With PBEsol (partly with r2SCAN force constants) + T-matrix and Boltzmann transport, we obtain for a P interstitial in β-silicon nitride (P63/m, no. 176) (charge +2, 1 unpaired electron, no free-carrier scattering, 1e20 defects/cm³, 300 K, relaxation-time approximation) (remark: the same calculation in r2SCAN missed its lab check on dopants that give free carriers; the defect's scattering is probably a little low; leaves out scattering by the defect's spin or reorientation; this method makes the pure crystal's conductivity far too high) a phonon frequency f_50 at 50% of the accumulated κph of 3.8 THz and a Λph at 50% cumulative κph of 170 nm.

With HSE06 (partly with r2SCAN force constants) + T-matrix and Boltzmann transport, we obtain for a Cu-for-Si substitution in 3C-silicon carbide (charge -1, 2 unpaired electrons, no free-carrier scattering, 1e20 defects/cm³, 300 K, relaxation-time approximation) (remark: the same calculation in r2SCAN missed its lab check on dopants that give free carriers; the defect's scattering is probably a little low; leaves out scattering by the defect's spin or reorientation; may not be converged in the phonon mesh; rough, as its electronic state depends on the k-points) a phonon frequency f_50 at 50% of the accumulated κph of 3.7 THz and a Λph at 50% cumulative κph of 120 nm.

With PBEsol (partly with r2SCAN force constants) + T-matrix and Boltzmann transport, we obtain for a Mg interstitial in zinc-blende gallium antimonide (F-43m, no. 216) (charge +2, no free-carrier scattering, 1e20 defects/cm³, 300 K, relaxation-time approximation) (remark: the same calculation in r2SCAN missed its lab check on dopants that give free carriers; the defect's scattering is probably a little low; the host's gap nearly or wholly closes in this functional) a phonon frequency f_50 at 50% of the accumulated κph of 1.1 THz and a Λph at 50% cumulative κph of 520 nm.

With PBEsol (partly with r2SCAN force constants) + T-matrix and Boltzmann transport, we obtain for Sn on Te's site in ZnTe (F-43m) (charge -2, no free-carrier scattering, 1e20 defects/cm³, 300 K, relaxation-time approximation) (remark: the same calculation in r2SCAN missed its lab check on dopants that give free carriers; the defect's scattering is probably a little low; the change in the bonds probably reaches beyond the atoms calculated) a phonon frequency f_50 at 50% of the accumulated κph of 0.88 THz and a Λph at 50% cumulative κph of 500 nm.

Calculations on a Ta-for-Al substitution in 2H-aluminum nitride (charge +1, 1 unpaired electron, no free-carrier scattering, 1e20 defects/cm³, 300 K, relaxation-time approximation) with PBEsol (partly with r2SCAN force constants) + T-matrix and Boltzmann transport (remark: the same calculation in r2SCAN missed its lab check on dopants that give free carriers; the defect's scattering is probably a little low; leaves out scattering by the defect's spin or reorientation; from a small supercell, whose images affect the defect strongly; the force constants are rough; sensitive to a small gap between the defect's levels) yield a phonon frequency f_50 at 50% of the accumulated κph of 7.0 THz and a Λph at 50% cumulative κph of 41 nm.

With PBEsol (partly with r2SCAN force constants) + T-matrix and Boltzmann transport, we obtain for interstitial Ar in C (Fd-3m) (neutral, 1e20 defects/cm³, 300 K, relaxation-time approximation) (remark: the same calculation in r2SCAN missed its lab check; from a small supercell, whose images affect the defect strongly) a phonon frequency f_50 at 50% of the accumulated κph of 5.0 THz and a Λph at 50% cumulative κph of 1900 nm.

Calculations on a Hf-for-Mg substitution in magnesium oxide (MgO) (Fm-3m, no. 225) (charge +1, 1 unpaired electron, no free-carrier scattering, 1e20 defects/cm³, 300 K, relaxation-time approximation) with HSE06 (partly with r2SCAN force constants) + T-matrix and Boltzmann transport (remark: the same calculation in r2SCAN missed its lab check on dopants that give free carriers; the defect's scattering is probably a little low; leaves out scattering by the defect's spin or reorientation) yield a phonon frequency f_50 at 50% of the accumulated κph of 6.8 THz and a Λph at 50% cumulative κph of 17 nm.

Calculations on a W-for-Ge substitution in zinc-blende Ge0.5Si0.5 (ordered model, charge -2, no free-carrier scattering, 1e20 defects/cm³, 300 K, relaxation-time approximation) with PBEsol (partly with r2SCAN force constants) + T-matrix and Boltzmann transport (remark: the same calculation in r2SCAN missed its lab check on dopants that give free carriers; from a small supercell, whose images affect the defect strongly; the real, disordered material conducts heat much less well) yield a phonon frequency f_50 at 50% of the accumulated κph of 1.2 THz and a Λph at 50% cumulative κph of 810 nm.